Formula	Symmetry	Functional	Remark	Energy per atom referenced to the P63/mmc structure [meV per atom]
boron nitride	No. 225	GGA-PBEsol	doubtful: it includes the strain energy of another functional's geometry	1649